We ran LAK + Landauer transport on the Σ17 (530)[001] symmetric tilt grain boundary in rock-salt TiN (remark: the same calculation in r2SCAN missed its lab check on pure metals' clean boundaries) and found that its area-specific resistance is 0.891 fΩ m², its mean reflection coefficient for electrons is 52.5 % and its G/A (Landauer) is 0.5893 ×10¹⁵ S/m². We ran r²SCAN + Landauer transport on the (33$\bar{6}$4)[1$\bar{1}$00] symmetrical tilt boundary in hexagonal close-packed ruthenium (remark: this method missed its lab check; a lower structure may exist; may depend on the cell's size) and found that its area-specific resistance is 0.607 fΩ m², its mean reflection coefficient for electrons is 49.4 % and its G/A (Landauer) is 0.8150 ×10¹⁵ S/m². We ran LAK + Landauer transport on the Rh(111) (fcc)/RhAl(110) (CsCl-type) contact (bottom-up layer order, 10:5 surface-cell ratio, up to 2.4% applied strain, close-packed rows parallel) (remark: the same calculation in r2SCAN missed its lab check on sharp joins of pure metals; an idealized interface) and found that its area-specific resistance is 2.40 fΩ m², its average reflection probability R for electrons incident from the lower Rh side is 88.6 %, its mean interface reflection probability for electrons from the upper RhAl is 34.3 % and its G/A (Landauer) is 0.2556 ×10¹⁵ S/m². When the Rh-Rh contact between fcc (111) faces with interfacial S at 12.4 at/nm² (listed bottom first, close-packed rows parallel across the junction, the two leads twinned) is calculated with r²SCAN + Landauer transport (remark: this method missed its lab check on sharp joins of pure metals; an idealized interface; it has moments that may be an artifact; a lower structure may exist), the area-specific resistance is 1.03 fΩ m², the mean reflection coefficient for electrons is 69.0 % and the G/A (Landauer) is 0.6728 ×10¹⁵ S/m². We ran LAK + Landauer transport on the asymmetric 52.2° grain boundary (3 -4 0)/(2 -11 10) (Σ75) in fcc Cu (remark: the same calculation in r2SCAN missed its lab check; may depend on the cell's size; a form of nearly equal energy has another resistance) and found that its area-specific resistance is 0.202 fΩ m², its mean reflection coefficient for electrons is 19.1 % and its G/A (Landauer) is 0.9441 ×10¹⁵ S/m². When the hcp Ru(0001)/CsCl-type IrAl(110) interface (bottom-up layer order, 10:5 surface-cell ratio, up to 2.4% applied strain, close-packed rows parallel) is calculated with PBEsol + Landauer transport (remark: the same calculation in r2SCAN missed its lab check on sharp joins of pure metals; an idealized interface), the area-specific resistance is 5.97 fΩ m², the average reflection probability R for electrons incident from the lower Ru side is 92.3 %, the mean interface reflection probability for electrons from the upper IrAl is 60.8 % and the G/A (Landauer) is 0.1283 ×10¹⁵ S/m². When the Σ53 (950)[001] symmetric tilt grain boundary in bcc Ta is calculated with LAK + Landauer transport (remark: the same calculation in r2SCAN missed its lab check; may depend on the cell's size), the area-specific resistance is 0.745 fΩ m², the mean reflection coefficient for electrons is 55.3 % and the G/A (Landauer) is 0.7421 ×10¹⁵ S/m². When the Σ29 (423)[11-2] symmetric tilt grain boundary in fcc Al is calculated with LAK + Landauer transport (remark: the same calculation in r2SCAN missed its lab check), the area-specific resistance is 0.449 fΩ m², the mean reflection coefficient for electrons is 38.1 % and the G/A (Landauer) is 0.8473 ×10¹⁵ S/m². When Al substituting for Ru at the asymmetric 35.4° grain boundary (1 -4 1)/(-11 -4 5) (Σ27) in CsCl-type RuAl (lowest arrangement found, 7.06 antisite atoms per nm²) is calculated with PBEsol + Landauer transport (remark: the same calculation in r2SCAN missed its lab check on pure metals' clean boundaries; a lower structure may exist; may depend on the cell's size), the area-specific resistance is 2.70 fΩ m², the mean reflection coefficient for electrons arriving from the (1 $\bar{4}$ 1) grain is 78.0 %, the mean reflection coefficient for electrons arriving from the ($\bar{1}$1 $\bar{4}$ 5) grain is 78.6 % and the G/A (Landauer) is 0.2901 ×10¹⁵ S/m². We ran LAK + Landauer transport on the fcc Cu(111) / L12 Zr3Al(111) junction (listed from the bottom up, matched at 19:3 surface cells, strained by up to 1.4%, each crystal's close-packed rows turned from the last one's by 7°) (remark: the same calculation in r2SCAN missed its lab check on sharp joins of pure metals; an idealized interface) and found that its area-specific resistance is 1.77 fΩ m², its average reflection probability R for electrons incident from the lower Cu side is 72.5 %, its mean interface reflection probability for electrons from the upper Zr$_{3}$Al is 36.4 % and its G/A (Landauer) is 0.3082 ×10¹⁵ S/m². We ran LAK + Landauer transport on the bcc Mo(110) / 1 atomic plane of bcc Ta(110) / bcc Mo(110) junction (bottom-up layer order, up to 3.1% applied strain, close-packed rows parallel) (remark: the same calculation in r2SCAN missed its lab check on sharp joins of pure metals; an idealized interface) and found that its area-specific resistance is 0.501 fΩ m², its mean reflection coefficient for electrons is 35.2 % and its G/A (Landauer) is 0.7012 ×10¹⁵ S/m². When NiAl (CsCl type) (1 1 1) APB, Ni-rich, displacement vector 1/2[1 $\bar{1}$ 1] is calculated with r²SCAN + Landauer transport (remark: this method missed its lab check on pure metals' clean boundaries), the area-specific resistance is 0.284 fΩ m², the mean reflection coefficient for electrons is 23.4 % and the G/A (Landauer) is 0.8257 ×10¹⁵ S/m².